Calculated properties

| compound | symmetry | system | functional | remark | result |
|---|---|---|---|---|---|
| orthorhombic InAlPSb | Pmm2, #25 | - | r2SCAN+D4 | - | V/N 27.0 Å³/atom |
| orthorhombic FeIn2 | Fmmm, #69 | - | DFT-LDA | not the ground state; doubtful: it includes the strain energy of another functional's geometry | E_form 0.10 eV/atom |
| rock-salt ZnO | Fm-3m | -1.5% uniaxial strain along [001] | DFT-LDA | - | strain energy per atom 1.088 meV/atom; σ (uniaxial, tension positive) -2.476 GPa |
| Ba2CuO3 | Immm | - | DFT-LDA | - | D(E) averaged from about 0.2 eV below to about 0.2 eV above E_F 0.117 states/eV per atom |
| tetragonal SrIrFeGe2 | I-4m2, #119 | - | r²SCAN | - | density 8.460 g cm⁻³; average nearest-neighbor distance 2.623 Å; mean nearest-neighbour (NN) distance of iridium for a coordination number of 4 2.463 Å |
| trigonal Si2CGe | P3m1, #156 | - | GGA-PBEsol | - | E_form 0.32 eV/atom |
| hexagonal HfMgB4 | P6/mmm, #191 | (1,1) superlattice | AM05 | - | D(E) averaged from about 0.4 eV below to about 0.4 eV above E_F 0.135 states/eV per atom; unscreened plasma energy averaged over polarisation directions 4.771 eV; Drude ħω_p (ab-plane component) 4.430 eV; ω_p ∥ c 5.389 eV; direction-averaged resistivity scaling figure of merit (ρ_0λ) 18.63 10⁻¹⁶ Ω m²; in-plane ρλ product 21.32 10⁻¹⁶ Ω m² |
| hexagonal AuCu | P-6m2, #187 | - | HSE03 | - | D(E) averaged from about 0.2 eV below to about 0.2 eV above E_F 0.241 states/eV per atom; mean Fermi speed 13.37 10⁵ m/s |
| trigonal SrAg2S2 | P-3m1, #164 | - | GGA-PBEsol | - | V/N 21.3 Å³/atom |
| rhombohedral Sc2SeTe | R-3m, #166 | - | AM05 | - | E_form -1.40 eV/atom |
| TiSi3O8 | Pmmm | - | PET-OMAD-S (machine-learned potential) | - | V/N 8.5 Å³/atom |
| Sc2NiZn | Amm2 | - | r²SCAN | - | V/N 17.7 Å³/atom |
| cubic Ca3AlO | Pm-3m, #221 | - | r²SCAN | - | V/N 22.4 Å³/atom |
| monoclinic RbNaMgO2 | C2/c, #15 | (001) plane strained biaxially by -1.5% | MACE-MPA-0 (machine-learned potential) | - | strain energy per atom 2.198 meV/atom; mean biaxial stress (tension positive) -1.452 GPa |
| monoclinic Mg3PCl3 | Pm, #6 | - | PET-OMat-S (machine-learned potential) | - | K_0 18 GPa |
| trigonal MgZn2P2 | P-3m1, #164 | - | SevenNet-l3i5 (machine-learned potential) | without LO-TO splitting | highest optical phonon frequency at Γ 256 1/cm |